| Crystal | System | Functional | Remark | Formation energy (charge -1, counting only the hydride at -1) [eV] |
|---|---|---|---|---|
| interstitial H in amorphous InGaZnO4 of low density (5.53 g/cm³) | mean over 5 sites with 2 Zn around the site, Fermi level at the conduction band minimum, against ½H2 | hybrid DFT (HSE06) | a learned potential made the glass; not checked against measurements | 0.86 |